{"compound": "cubic Rb2Te", "method": "GGA-PBEsol", "calculated largest eigenvalue gap in the neighborhood of the Fermi level [eV]": 1.909, "calculated electronic gap between occupied and empty levels [eV]": 1.909, "expt.": "Rb2Te (phase not stated): band gap 3.3 eV"}
{"compound": "monoclinic MnFe3Co4P4", "space_group": "No. 6", "method": "GGA-PBE", "remark": "doubtful: it includes the strain energy of another functional's geometry", "ΔH_mix relative to MnCoP (Pnma) and FeCoP (Pnma) [meV/atom]": 2.852}
{"compound": "rhombohedral NbSiC2", "space_group": "No. 160", "method": "PET-OMAD-S (machine-learned potential)", "formation energy per atom [eV/atom]": 0.11}
{"compound": "orthorhombic TiGaSb(100) surface", "space_group": "No. 43", "system": "6.7 Å thin film", "method": "DFT-LDA", "E_vac − EF [eV]": 4.40}
{"compound": "monoclinic Te8S", "space_group": "No. 5", "method": "HSE06@PBE", "calculated smallest valence-to-conduction band gap at the same k-point [eV]": 0.542}
{"compound": "O3-type NaCrS2(11-20) surface", "space_group": "No. 166", "system": "8.8 Å thin film", "method": "DFT-LDA", "E_vac − EF [eV]": 4.29}
{"compound": "CdI2-type CoO2", "system": "freestanding sheet, 4-layer-thick film", "method": "r2SCAN+D3(BJ)", "E_vac − EF [eV]": 8.08}
{"compound": "orthorhombic Ta5Si3", "space_group": "No. 69", "system": "Sb_Si defect (10-fold site), substituted fraction x = 1/12", "method": "optB88-vdW", "near-Fermi-level density of states (DOS, window half-width ≈ 0.4 eV) [states/eV per atom]": 0.386}
{"compound": "trigonal TiSTe", "space_group": "No. 156", "system": "freestanding sheet, 1-layer", "method": "DFT-LDA", "remark": "doubtful", "near-Fermi-level density of states (DOS, window half-width ≈ 0.2 eV) [states/eV per atom]": 0.395}
{"compound": "orthorhombic YAlO3(100) surface", "space_group": "No. 62", "system": "10.7 Å thin film", "method": "MACE-MPA-0 (machine-learned potential)", "surface energy per unit area [J m-2]": 1.30}
{"compound": "rutile RuO2", "system": "O_i^{×} defect, 24-atom simulation cell", "method": "r2SCAN meta-GGA", "largest host-atom relaxation distance [Å]": 0.680}
{"compound": "rhombohedral Zr3CN", "space_group": "No. 161", "system": "Vac_Zr^{×} defect, 30-atom simulation cell", "method": "GGA-PBE", "near-Fermi-level density of states (DOS, window half-width ≈ 0.4 eV) [states/eV per atom]": 0.608}
{"compound": "InGaS2", "space_group": "R3m", "system": "sheet, 1 layer", "method": "HSE06@PBE", "calculated smallest valence-to-conduction band gap at the same k-point [eV]": 2.961}
{"compound": "cubic AlGa3N4", "space_group": "No. 215", "method": "HSE06@PBE", "calculated largest eigenvalue gap in the neighborhood of the Fermi level [eV]": 3.626, "calculated electronic gap between occupied and empty levels [eV]": 3.626, "expt.": "Al0.25Ga0.75N (alloy, amorphous): optical gap 4.1 eV (film, from transmission cutoff near 300 nm, UV-visible transmission)"}
{"compound": "trigonal SnGe7Si4", "space_group": "No. 156", "system": "Vac_Ge^{×} defect (site 2 of 7), 36-atom simulation cell", "method": "r2SCAN meta-GGA", "remark": "doubtful", "cell spin magnetic moment [μB]": 0.183, "largest local magnetic moment (spin contribution) [μB]": 0.027}
{"compound": "monoclinic Hf2SSeTe2", "space_group": "No. 8", "system": "freestanding sheet, 1-layer", "method": "PBE+D3(BJ)", "formation energy per atom [eV/atom]": -1.03}
{"compound": "monoclinic GeSi2N4(010) surface", "space_group": "No. 11", "system": "4.4 Å thin film", "method": "PBE+D3(BJ)", "remark": "doubtful: it includes the strain energy of another functional's geometry", "surface energy per unit area [J m-2]": 2.87}
{"compound": "Pt3SSe5", "system": "neutral Pt-on-Se antisite (site 3 of 5) in a sheet, 27-atom cell", "method": "HSE06 hybrid DFT", "calculated largest eigenvalue gap in the neighborhood of the Fermi level [eV]": 1.955, "calculated electronic gap between occupied and empty levels [eV]": 1.955}
{"compound": "trigonal In2TeS", "space_group": "No. 156", "method": "PBE+D3(BJ)", "polycrystalline shear modulus in the Voigt-Reuss-Hill approximation [GPa]": 13.98, "Hill-averaged Young's modulus [GPa]": 35.65, "C11 [GPa]": 58.33, "C12 [GPa]": 19.49, "C13 [GPa]": 14.46, "C33 [GPa]": 33.88}
{"compound": "β-AuSe", "space_group": "No. 12", "system": "Sb_Se defect, substituted fraction x = 1/18", "method": "PBE+D3(BJ)", "substitution energy E_sub [eV]": 0.21}
{"compound": "SnSSe", "space_group": "Imma", "method": "HSE06@PBE", "calculated smallest valence-to-conduction band gap at the same k-point [eV]": 1.105}
{"compound": "ferroelectric LiNbO3", "space_group": "No. 161", "system": "Vac_Nb^{×} defect, 40-atom simulation cell", "method": "GGA-PBEsol", "cell spin magnetic moment [μB]": 5, "largest local magnetic moment (spin contribution) [μB]": 0.821}
{"compound": "tetragonal CdGeBi2", "space_group": "No. 115", "method": "BLYP", "formation energy per atom [eV/atom]": 0.18}
{"compound": "rhombohedral MnNiS2", "space_group": "No. 166", "method": "DFT-LDA", "average vF [10⁵ m/s]": 3.813, "spin polarization around the Fermi energy [%]": 4.26, "largest local magnetic moment (spin contribution) [μB]": 3.127}